First-principles data

[r2SCAN] CdB2O4 (space group I4/m): mean electron mass = 0.58 electron masses
[TASK] Rb₂NaAuH₆ (space group I4/mmm, #139): mean electron mass = 1.01 electron masses
[r2SCAN] C₃H₅NS₂ (space group P1̄, #2), at 3 GPa: mean electron mass = 2.17 electron masses
[WC] double perovskite MgLa₂GeO₆, (0001) biaxial strain, ε = -3%: mean electron mass = 1.16 electron masses
[vdW-DF-cx] NiN4H6O4 (space group C2/m), at 4 GPa (remark: doubtful): mean electron mass = 1.41 electron masses
[r2SCAN] CaV2O6 (space group C2/m), -0.5% uniaxial strain along [010] (remark: doubtful): mean electron mass = 6.10 electron masses
[MGGAC] PbGeAl2F10 (space group C2): mean electron mass = 1.63 electron masses
[HSE06+D3(BJ)] C10H6Tl2F4N4 (space group C2/m), at 2 GPa: mean electron mass = 1.58 electron masses
[SCAN] ordered Ta₀.₅Nb₀.₅N (space group Imm2, #44): mean electron mass = 0.47 electron masses
[rev-vdW-DF2] C₄H₈N₁₀S₈ (space group P1̄, #2) (remark: doubtful): mean electron mass = 1.90 electron masses
[r2SCAN] Sr₂YO₃F (space group P4/nmm, #129): mean electron mass = 0.45 electron masses
[HSE06+D3(BJ)] As₂S₂Se (space group R3̄m, #166) (remark: doubtful): mean electron mass = 0.19 electron masses